When a metal with a share of the trapped electrons at interstitial H (charge -1; with two electrons trapped on metals) in amorphous In-Ga-Zn oxide (In:Ga:Zn = 1:3:6) is calculated with r²SCAN ΔSCF (remark: not checked against measurements; a learned potential made the glass; some sites include a lasting rearrangement of the glass; most sites are probably less stable than at charge +1), the 1-standard-deviation spread of the Ga 2p XPS chemical shift over the 5 sites at which that atom is gallium is 0.08 eV.
When the metal atom (of those within 4 Å) whose 1s level changes most at interstitial H (charge +1) in low-density amorphous InGaZnO4 (5.53 g/cm³) is calculated with HSE06 ΔSCF on r²SCAN geometries (remark: not checked against measurements; a learned potential made the glass; some sites include a lasting rearrangement of the glass), the 1-standard-deviation spread of the Ga 2p XPS chemical shift over the 10 sites at which that atom is gallium is 0.30 eV and the 1-standard-deviation spread of the In 3d XPS chemical shift over the 11 sites at which that atom is indium is 0.35 eV.
We ran HSE06 ΔSCF on r²SCAN geometries on the metal atom (of those within 4 Å) whose 1s level changes most at interstitial H (charge +1) in amorphous In-Ga-O with In:Ga = 3:1 (remark: not checked against measurements; a learned potential made the glass; some sites aren't minima in HSE06; some sites include a lasting rearrangement of the glass) and found that its 1-standard-deviation spread of the Ga 2p XPS chemical shift over the 4 sites at which that atom is gallium is 0.18 eV.
We ran HSE06 ΔSCF on r²SCAN geometries on a metal with a share of the trapped electrons at interstitial H (charge -1; with two electrons trapped on metals) in amorphous Ga-Zn-O with Ga:Zn = 2:1 (remark: not checked against measurements; a learned potential made the glass; most sites include a lasting rearrangement of the glass; most sites are probably less stable than at charge +1) and found that its 1-standard-deviation spread of the Ga 2p XPS chemical shift over the 7 sites at which that atom is gallium is 0.25 eV.
When the metal atom (of those within 4 Å) whose 1s level changes most at interstitial H (charge +1) in amorphous In-Ga-Zn oxide (In:Ga:Zn = 3:1:2) is calculated with LAK ΔSCF on r²SCAN geometries (remark: not checked against measurements; a learned potential made the glass; some sites aren't minima in HSE06; some sites include a lasting rearrangement of the glass), the 1-standard-deviation spread of the Ga 2p XPS chemical shift over the 6 sites at which that atom is gallium is 0.39 eV and the 1-standard-deviation spread of the In 3d XPS chemical shift over the 10 sites at which that atom is indium is 0.23 eV.
We ran LAK ΔSCF on r²SCAN geometries on the metal atom (of those within 4 Å) whose 1s level changes most at an O vacancy (charge +2) in amorphous In-Ga-Zn oxide (In:Ga:Zn = 1:4:1) (remark: not checked against measurements; a learned potential made the glass; some sites include a lasting rearrangement of the glass) and found that its 1-standard-deviation spread of the Ga 2p XPS chemical shift over the 6 sites at which that atom is gallium is 0.29 eV.
When the nearest metal to an H on metal at interstitial H (charge -1) in amorphous In-Ga oxide (In:Ga = 1:5) is calculated with r²SCAN ΔSCF (remark: not checked against measurements; a learned potential made the glass; some sites include a lasting rearrangement of the glass; most sites probably have a lower form), the 1-standard-deviation spread of the Ga 2p XPS chemical shift over the 8 sites at which that atom is gallium is 0.11 eV.
We ran HSE06 ΔSCF on r²SCAN geometries on the nearest metal to an H on metal at an O vacancy holding two H (charge +2) in amorphous In-Ga-O with In:Ga = 1:1 (remark: not checked against measurements; a learned potential made the glass; some sites aren't minima in HSE06) and found that its 1-standard-deviation spread of the Ga 2p XPS chemical shift over the 4 sites at which that atom is gallium is 0.33 eV.